Calculated properties

crystal	symmetry	functional	result
monoclinic LaAgTe2	#14	r²SCAN+rVV10	stiffness coefficient c44 27.9 GPa; stiffness coefficient c55 21.0 GPa; stiffness coefficient c66 26.9 GPa; stiffness coefficient c15 5.6 GPa; stiffness coefficient c25 2.6 GPa; stiffness coefficient c35 2.6 GPa
Sc3P2S	P-3m1	r²SCAN	stiffness coefficient c11 194 GPa; stiffness coefficient c12 50.9 GPa; stiffness coefficient c13 60.8 GPa; stiffness coefficient c33 179 GPa; stiffness coefficient c44 83.5 GPa; stiffness coefficient c14 16.3 GPa
CaLa2Ru	P21/m	r²SCAN	stiffness coefficient c11 53.9 GPa; stiffness coefficient c12 25.1 GPa; stiffness coefficient c13 5.8 GPa; stiffness coefficient c22 48.6 GPa; stiffness coefficient c23 18.7 GPa; stiffness coefficient c33 38.6 GPa
tetragonal Ni5ZnGa4	#123	r²SCAN	stiffness coefficient c11 192 GPa; stiffness coefficient c12 169 GPa; stiffness coefficient c13 166 GPa; stiffness coefficient c33 193 GPa; stiffness coefficient c44 103 GPa; stiffness coefficient c66 104 GPa
tetragonal V3Cr2Fe	#123	r²SCAN	stiffness coefficient c11 291 GPa; stiffness coefficient c12 53.7 GPa; stiffness coefficient c13 49.3 GPa; stiffness coefficient c33 314 GPa; stiffness coefficient c44 67.2 GPa; stiffness coefficient c66 68.4 GPa
tetragonal BeCdGe2P4	#82	r²SCAN	stiffness coefficient c11 129 GPa; stiffness coefficient c12 55.8 GPa; stiffness coefficient c13 57.9 GPa; stiffness coefficient c33 132 GPa; stiffness coefficient c44 65.0 GPa; stiffness coefficient c66 63.6 GPa
cubic YbTe	#225	r²SCAN+rVV10	stiffness coefficient c11 121 GPa; stiffness coefficient c12 6.8 GPa; stiffness coefficient c44 22.3 GPa
rhombohedral La2CoGaO6	#148	r²SCAN+U	stiffness coefficient c15 14.6 GPa